Formula	Symmetry	Functional	Remark	Result
TlPr$_{2}$MnTe$_{5}$	#2	r2SCAN	-	volume per atom 33.0 Å³ per atom
ScInSb2	Pm	r²SCAN+rVV10	-	volume per atom 29.6 Å³ per atom
ZnCoFe$_{2}$V$_{2}$O$_{10}$	#31	r²SCAN+U	-	calculated bandgap 1.86 eV
CoAl$_{2}$Se$_{4}$	#11	r²SCAN+rVV10	-	heat of formation -0.79 eV atom⁻¹
CdOI$_{2}$	#147	r²SCAN+rVV10	-	magnetic moment per atom 0.00 μB/atom
CoAlCrBSe$_{6}$	#146	r²SCAN+rVV10	the magnetic order is undecided	magnetic moment per atom 0.17 μB/atom
Ge2O(BO3)2	Cm	HSE06	-	calculated minimum vertical gap between the valence and conduction bands 6.66 eV
Nb$_{2}$V$_{3}$Ge	#166	PBEsol	-	heat of formation -0.27 eV atom⁻¹
SrNi$_{5}$	#63	r2SCAN	-	theoretical density 6.99 g/cm^3; energy above the lowest-energy combination of other phases 53 meV/atom; cohesive energy (E$_{coh}$) 4.14 eV atom⁻¹; density of states at the Fermi energy 1.07 per eV per atom
PbAuInO5	Pna21	r²SCAN+rVV10	-	volume per atom 12.1 Å³ per atom
Nb$_{2}$Si	#140	PBEsol+DMFT at 600 K with a fixed double counting, paramagnetic	-	DMFT spectral gap in the paramagnetic state 0.0 eV; DMFT mass enhancement 1.09; DMFT-calculated electronic heat capacity coefficient per f.u. 4.8 mJ/(mol K²); largest instantaneous local magnetic moment along one axis from DMFT 1.73 Bohr magnetons; largest long-lived local moment along one axis in paramagnetic DMFT 0.09 Bohr magnetons
AgTaSb$_{2}$Te$_{6}$	#147	r²SCAN+rVV10	the magnetic order is undecided	magnetic moment per atom 0.00 μB/atom